According to the study of doping limits (r2SCAN, against HSE06's band edges), Cu₂ZnGeSe₂S₂ in Pmn2₁, No. 31 has an n-type dopability limit below the conduction-band minimum (CBM) of 0.73 eV, an E_pin(p-type) − E_VBM of 0.13 eV and a larger of the n-type and p-type doping limits of 0.73 eV.
According to RPBE, the (100) surface of Sn4Se4Br in I4/m (remark: relaxed again to a volume 12% larger than its try's) has an E_ads of CO (RPBE) of -0.03 eV, an E_ads of COOH (RPBE) of 0.17 eV and a ΔE_CO* − ΔE_COOH* calculated with RPBE of -0.20 eV.
According to hybrid DFT (HSE06), La(HCO2)3 in R3m has a calculated band gap Eg of 6.12 eV.
At the derived from HSE06, and from the study of doping limits (r2SCAN, against HSE06's band edges) level, K2NiF4-type Ba₂ZrO₄ shows a Fermi energy range ΔEF between the two doping limits of 4.20 eV.